Q: What does RPBE//r2SCAN+rVV10 give for the etch step *Cu + *H → CuH(g) (the Cu is an adatom, and takes H from the terrace) on Cu(100) bearing 1.0 terrace H per nm² (cell area 1.01 nm²) (remark: not checked against measurements; a higher saddle may lie on the way)?
A: The ΔE‡ is 0.23 eV, the transition-state energy relative to the adsorbed products is 0.06 eV and the effective barrier including desorption, defined as the largest rise from any state to a later state is 2.02 eV.

Q: What does B2GP-PLYP-D3(BJ)//ωB97X-D3(BJ) give for the gas-phase dissociative electron attachment e⁻ + SnMeBr3 → SnMeBr2 + Br⁻ (remark: not checked against measurements)?
A: The thermochemical threshold at 0 K is -0.05 eV.

Task: estimate the r2SCAN with HSE06 band edges result for interstitial K in zinc blende GeSi (μ$_{i}$ = μ$_{i}$(pure element) for every species) (remark: a lower state may be missing; not checked against measurements).
Answer: formation energy (E$_{F}$ = E$_{g}$/2) 3.84 eV and q minimizing the formation energy E$_{f}$(q) at E$_{F}$ = E$_{g}$/2 above the VBM 1 e

Q: What does rev-vdW-DF2//r2SCAN+rVV10 give for adsorbed NH$_{3}$ on rutile TiO$_{2}$(110) after fluorination to 5.2 terminal plus 5.2 bridging F per nm² (molecularly adsorbed at 0.87 per nm²) (remark: not checked against measurements; depends on the slab's thickness; the surface is metastable, as it has a lower form)?
A: The adsorption energy, defined as E(adsorbate/surface) − E(surface) − E(free adsorbate) is -0.74 eV.

Task: estimate the r2SCAN+rVV10//rev-vdW-DF2 result for an adlayer of atomic N on Al/Co-terminated CoAl(110) (0.91 nm² cell) (remark: not checked against measurements; the surface itself rearranges; lies above a mixture of thinner and denser layers in rev-vdW-DF2; the energy of spin polarization is rev-vdW-DF2's; the slab's lower magnetic state isn't used).
Answer: integral formation energy per adsorbate at 8.8 nm⁻², referred to gaseous N$_{2}$ -0.36 eV

Task: estimate the HSE06 result for Ta replacing Hf in hafnium zirconate in Cmmm.
Answer: nearest-neighbor Ta-O distance (charge state +1) 1.98 angstrom, Ta displacement from the ideal lattice site, charge state +1 0.01 angstrom, nearest-neighbor Ta-O distance (charge state 0) 2.01 angstrom, Ta displacement from the ideal lattice site, charge state 0 0.00 angstrom, nearest-neighbor Ta-O distance (charge state -3) 1.99 angstrom and Ta displacement from the ideal lattice site, charge state -3 0.37 angstrom

Q: What does RPBE//r2SCAN+rVV10 give for the reaction Ge2H6(g) → GeH3* + GeH3* (dissociative adsorption) at the two atoms of one dimer (bare Ge and bare Ge) on H-terminated Ge$_{0.875}$Sn$_{0.125}$(001)-(2×1) apart from the reaction site, pseudomorphically strained to Ge (−1.9%) (surface supercell of 2.56 nm²) (remark: r2SCAN+rVV10 missed its lab check on barriers; one random arrangement of the alloy)?
A: The activation barrier relative to the adsorbed state is 0.74 eV, the apparent barrier referenced to separated reactants is 1.01 eV, the reverse barrier is 2.05 eV and the overall activation energy, largest rise from any state to a later one is 1.01 eV.

Q: What does r2SCAN give for the Frank partial of vacancy type in SiC in P63mc (4H polytype, Burgers vector 1/4[0001], line along ⟨11-20⟩, fault plane (0001), lowest core structure found, dipole array with cores 16 Å apart) (remark: not checked against measurements)?
A: The minimum bond angle at the Si core is 85 °, the θ$_{max}$ at the Si core is 136 °, the (ΔV/V$_{bulk}$)_min of the atomic Voronoi cells at the Si core is -6.8 % and the max. ΔV/V$_{bulk}$ of the atomic Voronoi cells at the Si core is 19.3 %.

Q: What does CCSD(T)//ωB97X-D3(BJ) give for the gas-phase dissociative electron attachment e⁻ + RhMeCl2 → RhCl2 + CH3⁻ (remark: not checked against measurements; a ground state's spin is unsure)?
A: The thermochemical threshold at 0 K is 2.00 eV.

Q: What does ωB97M-V//PBE0-D3(BJ) give for the gas-phase reaction SiCl2(PMe3) → SiCl2 + PMe3 (remark: not checked against measurements)?
A: The BDE at 298 K is 100.3 kJ/mol, the ΔG (298 K, 1 bar) is 54 kJ/mol, the ΔG (500 K, 1 bar) is 20 kJ/mol and the ΔG (700 K, 1 bar) is -12 kJ/mol.

Q: What does r2SCAN ΔSCF on r2SCAN+rVV10 geometries give for a Cl atom (bonded to Si of the surface) of reacted SiCl4 (split into Cl3Si (on O) and Cl (on Si)) on non-crystalline SiO$_{2}$ carrying 4.1 Si-CH$_{3}$ terminations per nm² of surface (adsorption density 0.69 nm⁻²) (remark: its lab check passed, but had no case like this; one small patch, and a learned potential made the glass; other products may be lower)?
A: The BE(Cl 2p3/2) relative to E$_{vac}$ of the surface prior to adsorption (single-line experimental calibration) is 205.20 eV.

Q: What does PBE0-D3(BJ)//ωB97X-D3(BJ) give for the gas-phase dissociation Zr(MeCp)2Me → Zr(MeCp)Me + MeCp (remark: not checked against measurements)?
A: The BDE at 0 K is 4.56 eV.

Q: What does RPBE give for Ir_6 cluster adsorbed on Ag(111) (prior to any reaction with the substrate) (remark: the same calculation in r2SCAN+rVV10 missed its lab check)?
A: The energy of the heaped or upright form less the flat-lying form is 0.32 eV.

Task: estimate the PBEsol on r2SCAN geometries result for an extra Cd atom in hydrogenated amorphous silicon nitride (SiN:H) with 20% H (charge +2, Fermi level at mid-gap, mean over cells' lowest sites) (remark: not checked against measurements; the glass is a bond-switching model).
Answer: E$_{sol}$ (ref. bulk Cd) 2.45 eV and solution energy relative to a free cadmium atom 1.25 eV

Task: estimate the HSE06 on r2SCAN geometries result for an H atom (of a hydroxyl; nearest O at 0.972 and 2.63 Å; its O has Zn at 2.02 Å (which has 4 O), Zn at 2.06 Å (4 O), Zn at 2.10 Å (4 O)) at interstitial H (charge -1; as a hydroxyl; nearest metals Zn at 2.4 Å, Zn at 2.5 Å, Zn at 2.6 Å, In at 3.3 Å and Ga at 3.4 Å) in amorphous InGaZnO4 of low density (5.53 g/cm³) (remark: such values missed their lab check, which had only other elements; a learned potential made the glass; it may ionize in a larger cell; metals trap two of the electrons, and in HSE06 such forms are almost never as stable as charge +1; includes a lasting rearrangement of the glass).
Answer: ²H quadrupole coupling C_Q (eQV_zz/h) 0.284 MHz and asymmetry parameter η of the electric field gradient tensor 0.02

Task: estimate the optB88-vdW//rev-vdW-DF2 result for SiHCl(a) → SiCl(a) + H(a) on the Si-terminated (112) face of the tetragonal polymorph of WSi$_{2}$ (remark: the same calculation in rev-vdW-DF2 missed its lab check; the barrier may be too low, as DFT didn't follow the whole path).
Answer: E$_{a}$ from the adsorbed reactant 0.64 eV